the magnesium mercury oxide Mg₅HgO₆ (space group C2/m, no. 12) was studied in HSE06, where its mean interatomic distance between magnesium and its 6 nearest neighbouring atoms equals 2.145 Å.

Within HSE06, the magnesium zinc mercury oxide Mg₄ZnHgO₆ (space group C2/m, no. 12) is found to have a mean interatomic distance between magnesium and its 6 nearest neighbouring atoms of 2.147 Å and a mean interatomic distance between zinc and its 6 nearest neighbouring atoms of 2.169 Å.

Within HSE06, MgZnZrTiN₄ (space group P2/m, no. 10) is found to have a mean interatomic distance between magnesium and its 6 nearest neighbouring atoms of 2.209 Å and a mean interatomic distance between zinc and its 6 nearest neighbouring atoms of 2.285 Å.